Simulation summary

Compound; Symmetry; Case; Functional; Remark; Result; expt.
Al1 Ni4 Ti1; F-43m; -; LAK; -; density of states within about 0.2 eV of the Fermi level 0.722 states/eV per atom; -
C1 Cr1 N3 W3; P3m1; -; PBEsol; -; density of states within about 0.2 eV of the Fermi level 0.472 states/eV per atom; -
SnAsGe2; Pmm2; at 8 GPa; MS2; doubtful; density of states within about 0.2 eV of the Fermi level 0.359 states/eV per atom; -
Hf1 Zr1; P-6m2; at a pressure of 3 GPa; PBEsol; -; "density of states within about 0.2 eV of the Fermi level 0.894 states/eV per atom; mean Fermi velocity 3.046 10⁵ m/s"; -
HfTiN; Cmmm; -3% uniaxial strain along [010]; LDA; -; density of states within about 0.2 eV of the Fermi level 0.464 states/eV per atom; -
In2BSb3; P-3m1; -2% biaxial strain in the (11-20) plane; r2SCAN; -; "density of states within about 0.2 eV of the Fermi level 0.424 states/eV per atom; mean in-plane stress, positive in tension -1.954 GPa"; -
FePd6Au; P4/mmm; +0.5% biaxial strain in the (110) plane; PBEsol; -; "density of states within about 0.2 eV of the Fermi level 1.007 states/eV per atom; spin polarisation near the Fermi level -27.64 %; largest spin moment on one atom 3.362 μB"; -
Cu1 Mg2 O4 Zn1; P4/mmm; in the unit cell of Mg2CdZnO4; r2SCAN; -; density of states within about 0.2 eV of the Fermi level 0.151 states/eV per atom; -
BAlNSb; Pmm2; at 9 GPa; LDA; -; "density of states within about 0.2 eV of the Fermi level 0.208 states/eV per atom; mean Fermi velocity 7.959 10⁵ m/s"; -
As2 Bi1 Cd3 Sb1; P-6m2; -; LDA; -; density of states within about 0.2 eV of the Fermi level 0.237 states/eV per atom; -
Ge1 Mn1 N2; P3m1; under biaxial strain of +2% in the (0001) plane, other dimensions fixed; PBEsol; not the ground state; "density of states within about 0.2 eV of the Fermi level 0.628 states/eV per atom; mean Fermi velocity 2.576 10⁵ m/s; spin polarisation near the Fermi level -0.43 %; largest spin moment on one atom 2.723 μB"; unstrained Ge1 Mn1 N2 (phase not stated): ordered moment 4.8 μB (for Mn, 4.2 K)
MAX-phase V2CGe; -; -; PBEsol; -; density of states within about 0.2 eV of the Fermi level 0.668 states/eV per atom; -
AlB2-type HfB2; P6/mmm; -; PBEsol; -; density of states within about 0.2 eV of the Fermi level 0.100 states/eV per atom; -
Pd3PtAl3Ge; R3; +1.6% biaxial strain in the (0001) plane; RPBE; -; density of states within about 0.2 eV of the Fermi level 0.234 states/eV per atom; -
Fe2Ni3; I4/mmm; -; WC; -; "density of states within about 0.2 eV of the Fermi level 0.741 states/eV per atom; spin polarisation near the Fermi level -48.31 %; largest spin moment on one atom 2.636 μB"; -
Ir1 O4 Ti1; I-4m2; uniaxial strain ε = +2% along [110]; revPBE; -; density of states within about 0.2 eV of the Fermi level 0.611 states/eV per atom; -